{"compound": "reaction MoO(Cp)* → MoO* + (Cp)* on Mo(321)", "method": "optB88-vdW//rev-vdW-DF2", "remark": "the same calculation in rev-vdW-DF2 missed its lab check", "forward activation barrier from the adsorbed reactant [eV]": 0.42}
{"compound": "MoO₂Cl₂ + Al(CH₃)₃ → MoO₂(CH₃)Cl + Al(CH₃)₂Cl (gas-phase ligand exchange)", "method": "r2SCAN-D4//ωB97X-D3(BJ)", "remark": "not checked against measurements", "ΔH‡(298 K) relative to separated reactants on the singlet surface [kJ mol⁻¹]": -46.3}
{"compound": "amorphous In-Ga-Zn oxide (In:Ga:Zn = 4:1:1)", "system": "O atom (bonded to 3 In and 1 Zn; 3.93 Å from the defect) at interstitial H (charge +1; as a hydroxyl; nearest metals In at 2.4 Å, In at 2.6 Å, In at 2.7 Å, Zn at 2.7 Å and In at 3.1 Å)", "method": "LAK on r2SCAN geometries", "remark": "such values missed their lab check; a learned potential made the glass", "¹⁷O NMR quadrupolar coupling parameter C_Q [MHz]": 2.37}
{"compound": "an isolated pair of neutral N and Pb atoms", "system": "lowest electronic state found", "method": "scalar-relativistic r2SCAN", "energy of the highest occupied orbital at an internuclear distance of 0.5 Å [eV]": -3.22, "energy of the highest occupied orbital at an internuclear distance of 0.6 Å [eV]": -2.96, "energy of the highest occupied orbital at an internuclear distance of 0.7 Å [eV]": -2.52, "energy of the highest occupied orbital at an internuclear distance of 0.8 Å [eV]": -1.37, "energy of the highest occupied orbital at an internuclear distance of 0.9 Å [eV]": -1.61, "energy of the highest occupied orbital at an internuclear distance of 1 Å [eV]": -2.16}
{"compound": "tetragonal (P42/nmc) Hf0.5Zr0.5O2 with Ga on 6.25% of the cation sites and compensating vacancies on 1.56% of the O sites", "system": "stress-free, one quasi-random Hf15Zr15Ga2O63 cell", "method": "r2SCAN+rVV10", "remark": "this method missed its lab check", "ΔE vs. Pca2_1 [meV per formula unit]": 12.8}
{"compound": "a-In–Ga–Zn–O with cation ratio In:Ga:Zn = 3:1:1", "system": "In atom (with a share of the trapped electrons; neighbours O at 2.08, 2.26, 2.30 and 2.30 Å; nearest metal Zn at 2.89 Å; 1.92 Å from the defect) at an O vacancy (charge 0; the missing O was bonded to 2 In and 1 Zn; nearest metals In at 1.7 Å, Zn at 1.8 Å, In at 1.9 Å, In at 3.3 Å and Zn at 3.3 Å)", "method": "LAK ΔSCF on r2SCAN geometries", "remark": "not checked against measurements; a learned potential made the glass; it may ionize in a larger cell; includes a lasting rearrangement of the glass", "indium 3d core-level binding energy minus its mean value in the film without defects [eV]": -0.82}
{"compound": "pristine (100) face of TiN", "system": "ordered monolayer of the thiol C12H26S (R-SH → RS* + ½ H2, R = dodecyl), grafting density 3.2 molecules/nm², 2 per simulation cell", "method": "rev-vdW-DF2", "remark": "this kind of calculation missed its lab check", "monolayer height, measured from the uncoated surface's highest atom to the molecules' highest atom with H omitted [Å]": 10.8}
{"compound": "gas-phase dissociative ionization e⁻ + Pd(PMe3) → Pd⁺ + PMe3 + 2 e⁻", "method": "r2SCAN-D4//ωB97X-D3(BJ)", "remark": "not checked against measurements", "thermochemical threshold E_th(0 K) [eV]": 10.80}
{"compound": "the gas-phase ion-pair formation e⁻ + Ru(allyl)I → RuI⁻ + allyl⁺ + e⁻", "method": "PBE0-D3(BJ)//ωB97X-D3(BJ)", "remark": "not checked against measurements", "thermochemical threshold E_th(0 K) [eV]": 9.76}
{"compound": "gaseous CoOBr2", "system": "name: dibromooxocobalt", "method": "B2GP-PLYP-D3(BJ)//ωB97X-D3(BJ)", "remark": "the doublet is spin-contaminated, so the true gap may differ much", "electronic energy difference E(doublet) − E(quartet) [eV]": 0.56}
{"compound": "isolated neutral K–Rh diatomic system", "system": "lowest-energy state found, with respect to the isolated atoms", "method": "scalar-relativistic Hartree-Fock", "remark": "not checked against measurements", "interaction potential at an internuclear distance of 1.2 Å [eV]": 49.91, "interaction potential at an internuclear distance of 1.3 Å [eV]": 33.17, "interaction potential at an internuclear distance of 1.4 Å [eV]": 22.15, "interaction potential at an internuclear distance of 1.5 Å [eV]": 14.93, "interaction potential at an internuclear distance of 1.6 Å [eV]": 10.30, "interaction potential at an internuclear distance of 1.8 Å [eV]": 5.525}
{"compound": "a-SiCN:H with 39 at.% H (modeled as Si₃₆N₂₂C₂₈H₅₄)", "system": "one CH4 molecule, TS, bottleneck of a single cell, ring of 13 Si + 10 C + 3 N, center 1.67 Å from nearest unperturbed host atom, min. contact H–H 1.75 Å", "method": "r2SCAN+rVV10", "remark": "the glass is a bond-switching model", "guest harm. vib. freq. (highest, glass fixed) [cm^-1]": 3250, "2nd highest guest harmonic frequency in the frozen-host approximation [cm^-1]": 3170, "3rd highest harmonic frequency of the guest (host atoms fixed) [cm^-1]": 3150, "harmonic vibrational frequency of the guest's 4th highest mode with the glass atoms frozen [cm^-1]": 3040, "harmonic vibrational frequency of the guest's 5th highest mode with the glass atoms frozen [cm^-1]": 1560, "harmonic vibrational frequency of the guest's 6th highest mode with the glass atoms frozen [cm^-1]": 1550}